formula, space group, method, energy of mixing from NbP and TaP in the I41md structure [meV/atom]
Ta3NbP4, #5, r2SCAN, -1.347